First-principles data

- Ag3InMg2 (Cmmm): HSEsol calculated Eg 0.00 eV